DFT results

r2SCAN run on TiGeAs(111) surface in No. 129 finished: surface energy = 1.07 J/m2
DD-r2SCANH with spin-orbit coupling run on LiSbSe₂ in No. 227 finished: excess of the least direct gap over the band gap by DD-r2SCANH = 0.18 eV
r2SCAN run on Al₁₇Ru₂Co₆Ge₃ in No. 38 finished: energy of formation = -0.40 eV/atom
HSE06 run on ordered ZnSe₀.₅S₀.₅ in No. 115 finished: net moment = 0.00 μB/atom
HSE06 run on ordered Ga₀.₅Al₀.₅GeTe₀.₅Se₀.₅ in No. 160 finished: calculated least direct gap = 1.29 eV, calculated band gap with spin-orbit coupling = 1.20 eV
r2SCAN run on CaAs2O4 in P42/mbc finished: energy of formation = -1.86 eV/atom
r2SCAN run on Ni₂CoGe₄ in No. 12 finished: shear modulus = 60 GPa, Young's modulus = 157 GPa
r2SCAN run on Sc3Pt7Si4 in C2/m finished: density = 12.04 g/cm³, energy above competing phases = 26 meV/atom, cohesive energy = 6.15 eV/atom, states at Fermi level = 0.40 per eV per atom
r2SCAN+rVV10 run on ThBaSbS in No. 129 finished: energy of formation = -1.74 eV/atom
derived from HSE06, and from the study of doping limits (r2SCAN+rVV10, against HSE06's band edges) run on GaMg₂NaTe₄ in No. 62 finished: span between the two doping limits = 0.76 eV
r2SCAN+rVV10 run on SmLa₂O₃I₃ in No. 67 finished: hole self-trapping energy = 0.17 eV, depth of the self-trapped hole's level = 0.97 eV
r2SCAN+rVV10 run on Rh₂Er₅Te₂ in No. 64 (remark: 4f moments left out; the magnetic order is undecided) finished: largest atomic moment = 0.05 μB, magnetisation = 0.04 T, size of the spin polarisation at Fermi level = 11 %
r2SCAN+rVV10 run on ordered CaTe₀.₅S₀.₅ in No. 166, neutral sulfur vacancy (V_S) finished: change of the net moment by a vacancy = 0.00 μB
r2SCAN run on MnCo₂N₃ in No. 160 finished: bulk modulus = 237 GPa
r2SCAN run on ZnPt₈K₂ in No. 166 (remark: with spin-orbit coupling) finished: energy above competing phases = 79 meV/atom
r2SCAN, of the electrons alone, at long wavelengths run on lanthanum orthoniobate in No. 36 finished: birefringence = 0.094, refractive index = 2.237; vs experiment: LaNbO4 (fergusonite, C2/c): refractive index = 2.187 (single crystal, greatest principal value)